compound  case  functional  remark  result
the aqueous cleavage of the Si-H bond of Si(GeH3)(OH)2-H (a cluster model of SiGe) by HF  3 further explicit waters, etchant at 1 mol/L, associative path  DLPNO-CCSD(T)/CBS//B3LYP-D4 plus ωB97M-V/SMD solvation  this method missed its lab check  Gibbs energy barrier at 25 °C (largest rise from the reactants or any minimum reached first) 75.8 kJ/mol; log10 of the Eyring rate per bond in s⁻¹ (25 °C, 1 mol/L of etchant) -0.5
P–O bond cleavage in PO(OH)2-OPO(OH)2 (a cluster model of phosphosilicate glass) by OH⁻ in aqueous solution  dissociative reaction path, 1 M etchant, 3 added explicit waters  ωB97M-V/SMD//B3LYP-D4  this method missed its lab check  Gibbs energy barrier at 25 °C (largest rise from the reactants or any minimum reached first) 110.9 kJ/mol; log10 of the Eyring rate per bond in s⁻¹ (25 °C, 1 mol/L of etchant) -6.6
aqueous cleavage of the Si-H bond of Si(OSiH3)3-H (a cluster model of silicon's native oxide) by acid hydrolysis with H3O⁺  3 added explicit waters, c(etchant) = 1 mol/L, along the associative path  PBE0-D3(BJ)/SMD//B3LYP-D4  this method missed its lab check; probably too high, as the hydronium must stay beside the bond  Gibbs energy barrier at 25 °C (largest rise from the reactants or any minimum reached first) 132.0 kJ/mol; log10 of the Eyring rate per bond in s⁻¹ (25 °C, 1 mol/L of etchant) -10.3
Sn–O bond cleavage in Sn(CH3)(OH)2-OSn(OH)2CH3 (tin-oxo photoresist cluster model) by H3PO4 in aqueous solution  microsolvated by 3 additional H2O, etchant at 1 M, associative route (new group binds the metal first), not the lowest identified  PBE0-D3(BJ)/SMD//B3LYP-D4  this method missed its lab check; rough, as a constrained structure stands in for a saddle; the metal has fewer neighbors than in many solids, so may react far more easily than its film; the metal may hold too few waters; ωB97M-V's barriers on metals are below measured ones; forms with a further bridge, which can be much lower, were left out  Gibbs energy barrier at 25 °C (largest rise from the reactants or any minimum reached first) 35.4 kJ/mol
Ge–Ge bond rupture on HF2⁻ attack in aqueous medium (germanium represented by the cluster GeHF2–GeH3)  1 M etchant, 3 more waters treated explicitly, associative channel, distinct from the lowest-lying path found  ωB97M-V/C-PCM//B3LYP-D4  this method missed its lab check; rough, as a constrained structure stands in for a saddle; ωB97M-V's barriers for Ge and SiGe are far above those from measured etch rates  Gibbs energy barrier at 25 °C (largest rise from the reactants or any minimum reached first) 139.0 kJ/mol
the aqueous cleavage of the Si-B bond of Si(OH)3-BH3⁻ (a cluster model of boron-doped silicon) by HF  3 further explicit waters, etchant at 1 mol/L, direct path with no adduct  r2SCAN-D4/SMD//B3LYP-D4  this method missed its lab check  Gibbs energy barrier at 25 °C (largest rise from the reactants or any minimum reached first) 58.5 kJ/mol; log10 of the Eyring rate per bond in s⁻¹ (25 °C, 1 mol/L of etchant) 2.5
wet-etch step in which HCl in water breaks the Ge-O bond of the GeO2 cluster model Ge(OH)F2-OGe(OH)3  with 3 extra water molecules treated explicitly, 1 mol L⁻¹ preassembled etchant, via an associative pathway  ωB97M-V/C-PCM//B3LYP-D4  this method missed its lab check  Gibbs energy barrier at 25 °C (largest rise from the reactants or any minimum reached first) 22.7 kJ/mol; log10 of the Eyring rate per bond in s⁻¹ (25 °C, 1 mol/L of preassociated etchant) 8.8
aqueous-phase reaction of HF2⁻ with Si(SiH3)2(OH)-SiH3 (Si cluster model) that breaks the Si-Si bond  2 added explicit waters, c(etchant) = 1 mol/L, along the associative path  r2SCAN-D4/SMD//B3LYP-D4  this method missed its lab check  Gibbs energy barrier at 25 °C (largest rise from the reactants or any minimum reached first) 77.2 kJ/mol; log10 of the Eyring rate per bond in s⁻¹ (25 °C, 1 mol/L of etchant) -0.7
the aqueous cleavage of the Ge-Si bond of Ge(SiH3)3-SiH3 (a cluster model of SiGe) by OH⁻  3 further explicit waters, etchant at 1 mol/L, direct path with no adduct  PBE0-D3(BJ)/SMD//B3LYP-D4  this method missed its lab check; ωB97M-V's barriers for Ge and SiGe are far above those from measured etch rates  Gibbs energy barrier at 25 °C (largest rise from the reactants or any minimum reached first) 130.7 kJ/mol; log10 of the Eyring rate per bond in s⁻¹ (25 °C, 1 mol/L of etchant) -10.1
the aqueous cleavage of the Si-N bond of Si(NH2)2F-NHSiH3 (a cluster model of silicon nitride) by HF2⁻  2 further explicit waters, etchant at 1 mol/L, a second alternative to the lowest path found, associative path  LC-ωPBE-D3(BJ)/SMD//B3LYP-D4  this method missed its lab check; ωB97M-V's Si-N barriers are far below those from measured etch rates  Gibbs energy barrier at 25 °C (largest rise from the reactants or any minimum reached first) 62.9 kJ/mol
aqueous cleavage of the Si-O bond of Si(CH3)2(CH2OC(O)(C(CH3)(=CH2)))-OCH3 by OH⁻  3 added explicit waters, c(etchant) = 1 mol/L, along the associative path  ωB97M-V/SMD//B3LYP-D4  this method missed its lab check  Gibbs energy barrier at 25 °C (largest rise from the reactants or any minimum reached first) 51.5 kJ/mol; log10 of the Eyring rate per bond in s⁻¹ (25 °C, 1 mol/L of etchant) 3.8; log10 of the second-order Eyring rate constant per bond in L mol⁻¹ s⁻¹ (25 °C, dilute limit) 3.8
neutral hydrolysis of the Si–C bond of the SiC or SiCO model cluster Si(OH)3-CH(SiH3)2 in water  alt. to lowest path found, direct mechanism with no adduct intermediate, pure H₂O, 3 additional explicit H₂O  ωB97M-V/SMD//B3LYP-D4  this method missed its lab check  Gibbs energy barrier at 25 °C (largest rise from the reactants or any minimum reached first) 154.4 kJ/mol